[HSE06 hybrid DFT] monoclinic Li3Ni3O3F5 [Cm, no. 8]: calculated minimum direct band gap = 2.26 eV
[r2SCAN+rVV10] tetragonal silver tetrachloroaluminate (AgAlCl4) [I-4, no. 82]: chlorine electric field gradient (Vzz) = 10.4 ×10²¹ V/m², EFG asymmetry (Cl) = 0.83, absolute value of eQV_zz/h at the chlorine nucleus = 20.6 MHz, highest-frequency Cl NQR line = 11.4 MHz
[r2SCAN meta-GGA] cubic AuGa2 [Fm-3m, no. 225]: free-carrier plasma energy without interband screening = 7.73 eV, lowest plasmon frequency = 14.73 eV, −ε1/ε2 at 633 nm = 0.15, absorptance averaged over the solar spectrum in the opaque limit = 27 %, luminous transmittance T_lum for a 10 nm thin film = 16 %, mean interband ε″ (800–2500 nm) = 29
[r2SCAN+U] triclinic NaPuGe2Br8 [P-1, no. 2]: μ_0M_s = 0.15 T